Q: What does r²SCAN give for a (100) film of BeZn$_{2}$Te$_{3}$ (~8 Å thick ({110} of the parent cubic lattice), outermost Te replaced by O)?
A: The VBM depth below vacuum is 6.36 eV.

Q: What does SevenNet-l3i5 (machine-learned potential) give for triclinic ordered Mg$_{0.8}$Zn$_{0.2}$S$_{0.2}$Se$_{0.8}$ in P1?
A: The E$_{form}$ is -1.16 eV atom⁻¹.

Q: What does r²SCAN give for the Vac$_\text{Si}$[0] defect (site 2 of 2) in monoclinic Sn$_{5}$Ge$_{5}$Si$_{2}$ in Cm (36-site supercell) (remark: doubtful: a label or description may not fit the structure that was computed)?
A: The mean radial shift ⟨Δr⟩ of the defect's first neighbours (negative if inward) is -0.501 Å.

Task: estimate the SCAN result for rhombohedral Li$_{12}$TaBi$_{3}$O$_{16}$ in R3m.
Answer: electron band mass 0.67 m0

Q: What does PBEsol give for the Ag$_\text{As}$[0] defect (next to 4 Ag and 4 Ce) in tetragonal CeAgAs$_{2}$ in P4/nmm (32-site supercell) (remark: doubtful)?
A: The total spin magnetic moment of the cell is 4.238 μ_B.

Task: estimate the r²SCAN result for triclinic SrMo$_{3}$W$_{3}$S$_{8}$ in P1 (remark: doubtful: the cells may differ in a second way, such as a distortion that only some of them made, so their differences needn't come from the stated change).
Answer: density of states within about 0.4 eV of the Fermi energy 0.382 states/eV per atom and SrMo$_{6}$S$_{8}$–SrW$_{6}$S$_{8}$ mixing energy (R$\bar{3}$ endmembers as reference) -13.62 meV/atom

Q: What does HISS give for Ti2SiN in R-3m?
A: The average volume per atom is 12.2 Å³/atom.

Q: What does HSE06 give for the (10$\bar{1}$0) facet of hexagonal FeCo$_{5}$ in P$\bar{6}$2m (11.1 Å thick layer) (remark: doubtful: the cells may be in different spin or electronic states, so their differences needn't come from the stated change)?
A: The density of states within about 0.2 eV of the Fermi energy is 0.226 states/eV per atom, the spin polarisation near the Fermi level is 3.78 % and the largest atomic spin magnetic moment is 3.189 μ_B.

Q: What does r²SCAN give for Na substituting for Ca in Ca2Mg3Ir in P63/mmc (1 in 12)?
A: The density of states within about 0.4 eV of the Fermi energy is 0.537 states/eV per atom.

Q: What does SOGGA give for Si substituting for Ge in ScZn2Ge in P4/mmm (1 in 8)?
A: The density of states within about 0.4 eV of the Fermi energy is 0.305 states/eV per atom.

Q: What does rev-vdW-DF2 give for a sheet of 2H-NbTe$_{2}$ (number of layers: 1)?
A: The density of states within about 0.2 eV of the Fermi energy is 1.044 states/eV per atom.

Q: What does r²SCAN give for trigonal Li$_{2}$MgNi$_{3}$H$_{9}$ in P$\bar{3}$m1?
A: The E$_{form}$ is -0.29 eV atom⁻¹.

Q: What does r2SCAN+SOC give for the Ga$_\text{Ge}$ defect in tetragonal La$_{2}$Ir$_{4}$GeAs$_{3}$ in P$\bar{4}$m2 (1 out of 4)?
A: The energy of substitution is 0.00 eV.

Q: What does r²SCAN give for Al3P2As in P3m1?
A: The a is 3.918 Å and the c-axis length is 9.593 Å.

Task: estimate the optB88-vdW result for the (001) surface of Cs2PdH2 in Pnnm (16.3 Å film) (remark: doubtful: it includes the strain energy of another functional's geometry).
Answer: E$_{surf}$ 0.29 J m⁻²

Q: What does r2SCAN+SOC give for tetragonal BaMgAu in P4/nmm?
A: The E$_{form}$ is -0.59 eV atom⁻¹.

Q: What does r²SCAN give for orthorhombic HfV$_{6}$Ga$_{6}$ in Immm?
A: The density of states within about 0.4 eV of the Fermi energy is 0.790 states/eV per atom.

Q: What does PET-OMAD-S (machine-learned potential) give for the Vac$_\text{Pt}$[0] defect (next to 4 Ge) in monoclinic NbPtGe in P2$_{1}$/m (36-atom cell, chemical potentials of the pure elements)?
A: The energy of formation is 1.14 eV.

Q: What does PBEsol give for a (101) film of Sr$_{6}$Sb$_{3}$O$_{2}$ (thickness: approx. 15 Å, indexing: ordered cell, substitution: N for outermost O)?
A: The WF is 3.35 eV.

Task: estimate the HSE06 result for Mg8In in I4/mmm.
Answer: density of states within about 0.4 eV of the Fermi energy 0.342 states/eV per atom

Q: What does MS-B86bl give for the Al$_\text{In}$ defect (site 2 of 2) in triclinic In$_{4}$Ga$_{2}$P$_{3}$Sb$_{3}$ in P1 (1 out of 8) (remark: doubtful: it includes the strain energy of another functional's geometry)?
A: The energy of substitution is -0.42 eV.

Task: estimate the PBEsol result for orthorhombic Pt$_{5}$Zn$_{2}$Al in Pbam.
Answer: Debye temperature derived from elastic moduli 282.4 K

Q: What does HSE03 give for Nb3S4 in P-3m1?
A: The computed band gap is 0.00 eV.
Experiment gives Nb3S4 (P63/m) a band gap of 0 eV (a metal, no gap).

Task: estimate the r²SCAN result for the Ag$_\text{Mg}$ defect in tetragonal BaCaMgAu$_{2}$ in I$\bar{4}$m2 (1 out of 5).
Answer: density of states within about 0.4 eV of the Fermi energy 0.572 states/eV per atom

Task: estimate the HSE06 result for YBiNb2O8 in I-4.
Answer: density 6.600 g/cc, mean nearest-neighbor separation 1.948 Å, a 5.249 Å, c-axis length 11.17 Å, avg. distance from Bi to its 8 NNs 2.431 Å and avg. distance from Y to its 8 NNs 2.374 Å

Task: estimate the PBEsol result for orthorhombic Zr$_{4}$VMo$_{5}$Ir$_{2}$ in Amm2.
Answer: average volume per atom 17.1 Å³/atom

Task: estimate the r2SCAN+SOC result for tetragonal MgSc$_{2}$Ir in P4/mmm.
Answer: average volume per atom 20.5 Å³/atom

Task: estimate the MACE-MPA-0 (machine-learned potential) result for hexagonal Zr$_{2}$Ta$_{3}$Ir in P6$_{3}$/mmc.
Answer: G$_{H}$ 59.55 GPa, Young's modulus (Voigt–Reuss–Hill average) 159.1 GPa, elastic stiffness constant C$_{11}$ 234.0 GPa, elastic stiffness constant C$_{12}$ 103.0 GPa, elastic stiffness constant C$_{13}$ 133.4 GPa and elastic stiffness constant C$_{33}$ 248.4 GPa

Task: estimate the r²SCAN result for a sheet of W2ReS4Se2 in No. 8 (2-layer stack).
Answer: density of states within about 0.2 eV of the Fermi energy 0.485 states/eV per atom

Q: What does HSE06 give for monoclinic SrCuTaS$_{4}$ in P2$_{1}$/m?
A: The computed largest energy gap near the Fermi level is 3.079 eV and the computed energy of the lowest unoccupied state relative to the highest occupied state is 3.079 eV.

Q: What does r²SCAN give for a neutral P vacancy (site 1 of 3) in In7P3As4 in R3m (42-atom cell, from the pure elements) (remark: doubtful)?
A: The energy of formation is 2.76 eV.

Q: What does OFR2 give for the Fe$_\text{Pd}$ defect in C11b Ti$_{2}$Pd (1 out of 9)?
A: The density of states within about 0.4 eV of the Fermi energy is 0.767 states/eV per atom.